Calculated properties

1. Mg substituting for Al at the Σ3 (111)[1-10] symmetric tilt grain boundary in CsCl-type RuAl, one solute atom per 0.62 nm²: PBEsol (remark: not checked against measurements) energy change on moving the solute from a substitutional site in bulk RuAl to the most stable segregation site -1.00 eV
2. gaseous BEt3, name: triethylborane: binary-encounter-Bethe (BEB) theory on G0W0 levels//ωB97X-D3(BJ) (remark: not checked against measurements) electron ionization (EI) cross-section peak energy 71 eV
3. Si dangling bond (backed by two O and one Si) with added S near the interface of SiO2 on Si(001) (model 2), 0.9 Å into the amorphous SiO2 from interface 1: HISS (remark: one site in one model; a lower structure may be missing; the passivant also bonds to other atoms; includes a wider rearrangement of the stack; its rebonding leaves an atom further out short of a bond; the same calculation in HSE06 missed its lab check) thermodynamic charge-state transition energy (0/-1) from the top of the silicon valence band 0.60 eV
4. zinc-blende BP, substitutional Mg on the B site, charge -1: HSE06 (partly with r2SCAN force constants) + T-matrix (remark: not checked against measurements) lowest phonon scattering resonance frequency (sharp or broad) from phase-shift analysis 4.3 THz
5. GaAs, vacancy on the As sublattice next to substitutional N on the As site, net spin 1 μB at charge 0 and 0 μB at charge -1, in a metastable form at charge 0: r2SCAN (remark: one charge is never the lowest (negative U); this method missed its lab check) (0/1-) level relative to the valence band maximum 0.49 eV, (0/1-) level's depth below the conduction band minimum 0.47 eV
6. otherwise hydrogen-covered AlN(0001) surface, reaction NH3(g) + C2H5* → NH2* + C2H6(g) (exchange with a surface group; the molecule's H atom bonds to the surface group's C atom, and the rest of the molecule stays on the surface) at a surface Al atom, H on three top atoms in four, a neighbouring Al bears H, 1.00 nm² cell: RPBE//r2SCAN+rVV10 (remark: not checked against measurements; a higher saddle may lie on the way; the barrier may be largely the molecule's release from another site) forward reaction barrier from the adsorbed state 1.21 eV, relative energy of the transition state (zero = separated reactants) -0.58 eV, backward barrier from the adsorbed products 1.02 eV
7. O vacancy near the interface of SiO2 on Si0.75Ge0.25(110) strained to Si, 5.1 Å into the amorphous SiO2 from interface 1, at a site bonded to 2 Si, Fermi level at the VBM of Si0.75Ge0.25, against O2 molecules: r2SCAN (remark: one site in one model; not checked against measurements) ΔH_f (q = 0) 5.60 eV
8. thermal ALD of Ni2Si on Ni-terminated δ-Ni2Si(100) (axes b < a < c) from Ni(EtCp)2, then Si2Cl6, then H2, doses: 10 Pa for 2 s then 100 Pa for 10 s then 100 Pa for 10 s, with 5 s purges: a mean-field microkinetic model on r2SCAN+rVV10//rev-vdW-DF2 (worse than guessing on published processes) (remark: this model missed its lab check; growth from the precursor alone may be false; the model has no sink for the precursor's carbon, so any that stays limits growth; no growth of Ni2Si; that may be false, as this functional puts deposition too far uphill) net Si gain per ALD cycle at a substrate temperature of 300 °C 0.014 atoms/nm²
9. a-GaZnO (Ga:Zn = 5:1), O atom (bonded to 2 Ga and 1 Zn at 1.83 to 2.04 Å), defect-free, quenched sample 6: HSE06 on r2SCAN geometries (remark: such values missed their lab check; a learned potential made the glass) ¹⁷O quadrupolar coupling constant C_Q 5.98 MHz
10. gaseous V(vinyl)4, name: tetravinylvanadium: binary-encounter-Bethe (BEB) theory on Hartree-Fock orbitals with an ωB97M-V threshold (remark: not checked against measurements) peak total electron-impact ionisation cross-section 23.3 Å², electron ionization (EI) cross-section peak energy 74 eV
11. Se-for-anion substituted Pca21 Hf0.5Zr0.5O2, 1.56% of the anion sites, stress-free, one quasi-random Hf16Zr16O63Se cell, uniform polarization reversal with the polar and spacer layers swapping roles: r2SCAN (remark: the same calculation in r2SCAN+rVV10 missed its lab check; another path to the same state is lower; real films switch at far lower fields) intrinsic coercive field from the maximum slope of the switching path, forward 14.3 MV/cm, E_c (intrinsic, max. path slope, backward) 9.5 MV/cm
12. Zn on Zr's site in amorphous Zr41Si11N48, mean over sites: PBEsol on r2SCAN geometries (remark: not checked against measurements; a learned potential made the glass; other atoms move most in some hops; some hops don't start from their lowest state; some hops differ from the host atom's; only 2 sites gave a value; sites were chosen for an easy hop of the host's atom) ΔQ relative to Zr self-diffusion (ΔE_m − E_b, vacancy mechanism, E_b > 0 for attraction) -1.74 eV
13. a-GaZnO (Ga:Zn = 1:2), O atom (bonded to 1 Ga and 2 Zn; 3.88 Å from the defect) at an O vacancy holding one H (charge -1; as H on metal; the missing O was bonded to 1 Ga and 3 Zn; nearest metals Zn at 1.3 Å, Ga at 1.7 Å, Zn at 2.0 Å, Zn at 2.1 Å and Zn at 3.2 Å): r2SCAN (remark: such values missed their lab check; a learned potential made the glass; it may ionize in a larger cell; metals trap two of the electrons, and in HSE06 such forms are almost never as stable as charge +1) ¹⁷O quadrupolar coupling constant C_Q 4.89 MHz, electric field gradient asymmetry parameter 0.53
14. otherwise clean Si(111)-2×2 with adatoms, band of the bend of SiH bonded to four Si (mixed with the bend of GeH bonded to three Si; 2 modes per cell) at the reacting site before the step H* + H* → H2(g) (at an adatom and the nearest rest atom (Si-H and Ge-H)), 1.5 nm² cell: r2SCAN+rVV10 participation of the named motion in the band 77 %
15. bare Pt(111), ordered monolayer of the carboxylic acid C13H26O2 (R-COOH → RCOO* + ½ H2, R = dodecyl): rev-vdW-DF2 (remark: this kind of calculation missed its lab check) surface coverage that minimizes the energy per molecule (out of 3.75, 4.28 and 5) 4.28 molecules/nm²
16. N2O on CH2CHCH2-precovered Mo(110) (2.7 CH2CHCH2/nm²), 1.12 nm² cell: RPBE//rev-vdW-DF2 (remark: the same calculation in rev-vdW-DF2 missed its lab check on clean surfaces; an adsorbed state may be short-lived; it may split as it lands) adsorption energy ΔE_ads (exothermic negative) -1.97 eV
17. Zr–O bond cleavage in Zr(OH)3-OZr(OH)3 (a cluster model of ZrO2) by HF in aqueous solution, 4 further explicit waters, etchant at 1 mol/L, a path on which the metal first binds the new group: ωB97M-V/C-PCM//B3LYP-D4 (remark: this method missed its lab check; includes the metal's uptake of water; the metal may hold too few waters; forms with a further bridge, which can be much lower, were left out) reactant-complex free energy at 25 °C, referenced to the free reactants -130.5 kJ/mol, first transition-state free energy referenced to the reactants at infinite separation (zirconium–fluorine bond formation, 25 °C) -91.4 kJ/mol, free energy of intermediate 1 (bond not yet cleaved, new ligand other than water bound to the metal) at 25 °C with respect to the separated reactants -177.9 kJ/mol, free energy at 25 °C of the second activated complex (2 hydrogen transfers) relative to the sum of the individual reactant free energies -140.3 kJ/mol, Gibbs energy of the 2nd intermediate with respect to the infinitely separated reactants at 25 °C (bond retained, new group other than water coordinated to the metal) -186.8 kJ/mol, relative free energy of TS3 (2 H transfers, 25 °C, isolated reactants = 0) -119.5 kJ/mol
18. interstitial Cl in amorphous InGaZnO4 of low density (5.24 g/cm³), at a site where it rests at charge -1 as a chloride ion, with Cl bonded to In at 2.60 Å, Fermi level at the conduction band minimum, against ½Cl2: DD-PBE0 (remark: a learned potential made the glass; not checked against measurements; one site in one model) charged-state formation energy (q = -1) -1.76 eV
19. Al substituting for Si at the coincidence interface of Pnma NiSi(010) with two sheets of graphene, most stable site, one solute atom per 1.13 nm², matched at 4:21 surface cells, rotated by 12.6°, graphene strained by 2.4% and 1%: r2SCAN+rVV10 (remark: an idealized interface, with no sites tried inside the graphene) shortest Al-Ni distance from the solute 2.44 Å, shortest Al-Si distance from the solute 2.55 Å, shortest Al-C distance from the solute 3.31 Å, Bader charge of the Al solute 1.59 e, Voronoi volume of the Al solute 17.9 Å3
20. amorphous form of In2O3, O atom (bonded to 4 In at 2.13 to 2.20 Å), defect-free, quenched sample 7: HSE06 on r2SCAN geometries (remark: such values missed their lab check; a learned potential made the glass) ¹⁷O quadrupolar coupling constant C_Q -1.18 MHz
21. GaN (space group P63mc) doped with 1.2×10²¹ cm⁻³ B (2.78% of the Ga sublattice), periodic array of neutral dopants, at the undoped r2SCAN lattice, no spin-orbit coupling: TASK on r2SCAN geometries (remark: not checked against measurements) CB group velocity divided by that of the pristine host, corrected for supercell folding and taken at the level one electron per impurity atom would reach 0.97, Bloch character of the unfolded conduction band at the filling level for one electron per dopant atom 95 %, relative B weight in conduction-band states at the one-electron-per-dopant filling level 0.9 %, contribution of the replaced host atom to the conduction band before doping, at the Fermi level for one electron per dopant 1.0 %
22. amorphous In-Ga-Zn oxide (In:Ga:Zn = 4:2:3), In atom (neighbours O at 2.07, 2.12 and 2.20 Å; H at 1.91 Å; nearest metal Zn at 2.66 Å; 1.9 Å from the defect) with the most spin in its sphere at an O vacancy holding one H (charge 0; as H on metal; the missing O was bonded to 2 In and 1 Zn; nearest metals Zn at 1.9 Å, In at 1.9 Å, In at 2.9 Å, In at 2.9 Å and Ga at 3.2 Å): LAK on r2SCAN geometries (remark: a learned potential made the glass; this form is never the stable one in HSE06) s-projected atomic spin population (PAW sphere) 0.096 electrons, l = 1 projected spin population in the atom's PAW augmentation sphere 0.096 electrons, l = 2 spin population in the atom's PAW augmentation sphere 0.006 electrons
23. α-cristobalite SiO2(101) with OSiMe3 and OH coverages of 2.4 and 2.4 nm⁻², Si atom (bonded to 2 Cl, and to O of the surface) of intact adsorbed SiCl2, coverage 0.61 per nm²: r2SCAN ΔSCF on r2SCAN+rVV10 geometries (remark: not checked against measurements; one of several forms of this termination; at best metastable, as a reacted form is lower) XPS chemical shift of Si 2p3/2 vs. Si bonded to 2 Cl in SiCl2(g) -2.25 eV, initial-state contribution to the Si 2p3/2 core-level shift relative to Si bonded to 2 Cl in gas-phase SiCl2 -1.12 eV, final-state term of ΔBE(Si 2p3/2) vs. gas-phase SiCl2 (reference Si bonded to 2 Cl) -1.13 eV
24. clean InP(110), reaction As4(g) → As4* (adsorption of a growth species), 1.47 nm² cell: HSE06-D3(BJ)//r2SCAN+rVV10 (remark: not checked against measurements) E_adsorption (negative means bound) -1.23 eV